First-principles data

ωB97M-V//ωB97X-D3(BJ) gives the gas-phase formation of WH2(CH3)4 and CH4 from WH(CH3)5 and H2 by protonolysis (remark: this method missed its lab check on transition metals' reaction enthalpies) a molar reaction enthalpy Δ_rH at T = 298 K of -65.6 kJ mol⁻¹, a reaction free energy ΔG at 100 °C and 1 bar of -76.8 kJ mol⁻¹, a reaction free energy ΔG at 200 °C and 1 bar of -79.1 kJ mol⁻¹, a reaction free energy ΔG at 300 °C and 1 bar of -80.9 kJ mol⁻¹ and a reaction free energy ΔG at 400 °C and 1 bar of -82.4 kJ mol⁻¹.
CCSD(T)//ωB97X-D3(BJ) predicts that the ligand redistribution Sn(CH3)4(g) + BH3(g) → SnH(CH3)3(g) + BH2CH3(g) (remark: not checked against measurements) has a molar reaction enthalpy Δ_rH at T = 298 K of -22.6 kJ mol⁻¹.